DFT results

Ti$_{2}$W$_{2}$N$_{3}$ (No. 139) by DFT (r2SCAN) → density 11.24 g/cm^3, E$_{hull}$ (compound itself excluded from the hull) 156 meV atom⁻¹, cohesion energy 6.76 eV per atom, total DOS at the Fermi energy 0.32 per eV per atom
Mo2P (Pnma) by DFT (r2SCAN) → density 8.42 g/cm^3, E$_{hull}$ (compound itself excluded from the hull) 161 meV atom⁻¹, cohesion energy 5.20 eV per atom, total DOS at the Fermi energy 0.50 per eV per atom